Task: estimate the r²SCAN+U result for MgNiFeO4 (magnesium nickel iron oxide) [Imma].
Answer: maximum atomic magnetic moment μ_max 3.77 Bohr magnetons, Js 0.00 T and energy of the lowest non-ferromagnetic order relative to the ferromagnetic state -56 meV per magnetic atom

Task: estimate the r²SCAN+rVV10 result for ZnBe3MnS5 (zinc beryllium manganese sulfide) [P3m1].
Answer: maximum atomic magnetic moment μ_max 3.96 Bohr magnetons, Js 0.00 T and energy of the lowest non-ferromagnetic order relative to the ferromagnetic state -283 meV per magnetic atom

Q: What does r²SCAN+U give for MnThO3 (manganese thorium oxide) [Pnma]?
A: The maximum atomic magnetic moment μ_max is 4.16 Bohr magnetons, the Js is 0.00 T and the energy of the lowest non-ferromagnetic order relative to the ferromagnetic state is -52 meV per magnetic atom.

Task: estimate the r²SCAN+U result for MgMnB2O5 [P-1].
Answer: maximum atomic magnetic moment μ_max 4.14 Bohr magnetons, Js 0.00 T and energy of the lowest non-ferromagnetic order relative to the ferromagnetic state -14 meV per magnetic atom